{"formula": "cubic AlZr3", "sg": "Pm-3m, #221", "case": "anti-site disordering, LRO parameter 0.00, ordered = 1, random = 0", "xc": "PBEsol", "remark": "a cell changed shape, which a film might not allow", "RMS atomic displacement from lattice sites [angstrom]": 0.21, "largest principal strain against the perfect crystal at equal volume, in any cell, uncertain by up to 2 points [%]": 5.5}
{"formula": "cubic Al", "sg": "Fm-3m, #225", "case": "randomly distributed Co_Al substitutional defects, concentration of 2.9 per 100 lattice sites, magnetic moments initialized parallel", "xc": "PBEsol", "RMS atomic displacement from lattice sites [angstrom]": 0.09, "largest principal strain against the perfect crystal at equal volume, in any cell, uncertain by up to 2 points [%]": 0.6}
{"formula": "cubic AlNi", "sg": "Pm-3m, #221", "case": "randomly distributed Ta_Al substitutional defects, 6.1 per 100 lattice sites, i.e. 12% of the Al sublattice, ferromagnetic initialization", "xc": "PBEsol", "RMS atomic displacement from lattice sites [angstrom]": 0.05, "largest principal strain against the perfect crystal at equal volume, in any cell, uncertain by up to 2 points [%]": 0.9}